DFT results

Ta₆PtAl [Pm3̄, No. 200] (at the lattice parameters of V₆PtAl) was studied in HSE06, where its calculated energy gap equals 0.00 eV.
LaNiGa3 [I4mm] (+1.5% uniaxial strain along [001]) was studied in r²SCAN, where its calculated energy gap equals 0.00 eV.
LaAgInGa₂ [Imm2, No. 44] (at the lattice parameters of LaCuInGa₂) was studied in BEEF-vdW, where its calculated energy gap equals 0.00 eV.
Within GGA-PBEsol, orthorhombic MnAl₆ (-0.75% uniaxial deformation along [001]) is found to have a calculated energy gap of 0.00 eV. Measurements on unstrained MnAl6 (Cmcm) find a band gap of 0 eV (metallic, no gap).